Computed values

With MACE-MPA-0 (machine-learned potential), we obtain for MoRh₂Ni [Amm2] a mean atomic volume of 13.7 Å³/atom.
Calculations on the (110) surface of Ir2Sn3 [C2/c] (10.3 Å film) with TM yield a density of states N(E) averaged over approximately EF ± 0.2 eV of 0.481 states/eV per atom.
Calculations on YFe₂Ge₂(100) surface [I4/mmm] (5.9-Å-thick slab) with PBEsol+DMFT yield a largest long-lived d-shell local moment in the paramagnetic state of 1.485 μ_B, a largest instantaneous d-shell moment m_inst of 2.125 μ_B and a m*/m_band of 3.229.
Calculations on Al₂WO₆(112̄0) surface [P3̄1m] (4.8-Å-thick slab) with HLE17 yield an electron affinity χ of 6.13 eV.
With HSE06 hybrid DFT, we obtain for Ca₃AsP₂ [P6̄2m] a computed max. energy gap near EF of 0.899 eV and a computed E_LUMO − E_HOMO of 0.899 eV.
With DFT (PBEsol), we obtain for the (10-10) surface of NiCu [P63/mmc] (8.6 Å film) a density of states N(E) averaged over approximately EF ± 0.2 eV of 1.076 states/eV per atom, a degree of spin polarisation around EF of -48.36 % and a largest on-site spin moment of 0.478 μ_B.
Calculations on Mn substituting for V (next to 3 Ge and 7 Si) in V2Mo2Ge3Si5 [Amm2] (1 in 6) with PET-OMat-S (machine-learned potential) yield a substitutional energy of 0.41 eV.
Calculations on a film with its surfaces parallel to the (100) planes of Ta₄Co₅ (approximately 12 Å thick, {110} in cubic notation) with HSE06 hybrid DFT yield an E_vac − EF of 3.75 eV.